{"formula": "Mo2ReSnS8", "sg": "Cm", "xc": "mBEEF", "near-Fermi-level density of states (DOS, window half-width ≈ 0.4 eV) [states/eV per atom]": 0.093}
{"formula": "Y3Rh9Sn3Si2", "sg": "P-62m, #189", "case": "Lu-for-Y substitution, 1 in every 6 substituted", "xc": "HSE06", "near-Fermi-level density of states (DOS, window half-width ≈ 0.4 eV) [states/eV per atom]": 0.188}
{"formula": "HfZr2TaS8", "sg": "C2/m, #12", "case": "P-for-S substitution (site 3 of 4), 1 in every 16 substituted", "xc": "HSE06+D3(BJ)", "near-Fermi-level density of states (DOS, window half-width ≈ 0.4 eV) [states/eV per atom]": 0.203}
{"formula": "Ag2Cu5Al5", "sg": "P3m1, #156", "xc": "WC", "near-Fermi-level density of states (DOS, window half-width ≈ 0.4 eV) [states/eV per atom]": 0.316}
{"formula": "SrCaNi4Sn2", "sg": "P-6m2", "case": "Zn substituting for Sn, 25% Zn", "xc": "HSE06", "near-Fermi-level density of states (DOS, window half-width ≈ 0.4 eV) [states/eV per atom]": 0.443}
{"formula": "TiNb5Mo6", "sg": "Immm", "case": "neutral Nb vacancy (site 2 of 3), 24-atom cell", "xc": "HSEsol", "near-Fermi-level density of states (DOS, window half-width ≈ 0.4 eV) [states/eV per atom]": 0.780}
{"formula": "CuCd6InO8", "sg": "P-42m, #111", "case": "neutral missing Cd atom (site 3 of 3), 32-site supercell", "xc": "HSE06", "near-Fermi-level density of states (DOS, window half-width ≈ 0.4 eV) [states/eV per atom]": 0.037, "spin polarization near the Fermi level [%]": -71.05, "M_tot per cell [μ_B]": 2, "maximum spin magnetic moment on a single atom [μ_B]": 0.722}
{"formula": "ordered Sn0.6Ge0.1Si0.3", "sg": "R3m, #160", "case": "neutral Sn on the Si site (next to 1 Ge and 3 Si), 30-site supercell", "xc": "r²SCAN", "remark": "doubtful", "near-Fermi-level density of states (DOS, window half-width ≈ 0.4 eV) [states/eV per atom]": 0.110}
{"formula": "Ta2Co", "sg": "I4/mcm", "case": "Cd substituting for Co, 1 in 8", "xc": "GGA-PBEsol", "near-Fermi-level density of states (DOS, window half-width ≈ 0.4 eV) [states/eV per atom]": 0.931}
{"formula": "YAuSi", "sg": "P6_3/mmc, #194", "xc": "r²SCAN+SOC", "near-Fermi-level density of states (DOS, window half-width ≈ 0.4 eV) [states/eV per atom]": 0.401}
{"formula": "ZrPtSi", "sg": "P6_3mc, #186", "case": "neutral missing Si atom, 36-site supercell", "xc": "r²SCAN", "near-Fermi-level density of states (DOS, window half-width ≈ 0.4 eV) [states/eV per atom]": 0.297}
{"formula": "NbMoWPt2Si6", "sg": "Cm", "xc": "GGA-PBEsol", "near-Fermi-level density of states (DOS, window half-width ≈ 0.4 eV) [states/eV per atom]": 0.468, "arithmetic mean of the Voigt and Reuss shear moduli [GPa]": 75.50, "Young's modulus (Voigt–Reuss–Hill average) [GPa]": 201.4, "highest Gamma-point phonon wavenumber of the calculated cell [cm^-1]": 400.4, "enthalpy of mixing ΔH_mix from the Cm end members NbMo2Pt2Si6 and NbW2Pt2Si6 [meV per atom]": 0.003, "Poisson's ratio (Voigt–Reuss–Hill average)": 0.334}
{"formula": "Hf2ZrVSe8", "sg": "P2/m, #10", "xc": "vdW-DF", "near-Fermi-level density of states (DOS, window half-width ≈ 0.4 eV) [states/eV per atom]": 0.342, "spin polarization near the Fermi level [%]": 66.61, "maximum spin magnetic moment on a single atom [μ_B]": 1.378}
{"formula": "SrMo6S8", "sg": "R-3", "xc": "OFR2", "near-Fermi-level density of states (DOS, window half-width ≈ 0.4 eV) [states/eV per atom]": 0.523}
{"formula": "SrAg2GaGe", "sg": "I4mm, #107", "xc": "r²SCAN", "near-Fermi-level density of states (DOS, window half-width ≈ 0.4 eV) [states/eV per atom]": 0.380}
{"formula": "δ-vanadium nitride", "xc": "r²SCAN", "near-Fermi-level density of states (DOS, window half-width ≈ 0.4 eV) [states/eV per atom]": 0.819}